Calculated properties

ωB97M-V//r2SCAN+rVV10 predicts that the reaction N-H* + N-Si(SiCl3)Cl2* → (N)2Si(SiCl3)Cl* + HCl (later ligand exchange; following N-H* + Si2Cl6 → N-Si(SiCl3)Cl2* + HCl; the grafted Si is bonded to one NH of the surface; SiCl3 = trichlorosilyl) on beta-Si3N4 (0001) surface, 6.0 NH2/nm² + 6.0 NH/nm² (1.50 nm² cell) (remark: not checked against measurements; may be largely strain; other bonds change too) has a reaction energy to the separated products of 1.78 eV, a surface reaction energy excluding product desorption of 0.76 eV and a ΔE_des of the gaseous product of 1.01 eV. PW6B95-D3(BJ)//ωB97X-D3(BJ) predicts that the gas-phase protolysis RhCp(CO)2 + HCl → RhCl(CO)2 + CpH (remark: the same calculation in ωB97M-V missed its lab check on transition metals' reaction enthalpies) has a H(products) − H(reactants) at 298 K of 99.8 kJ mol⁻¹.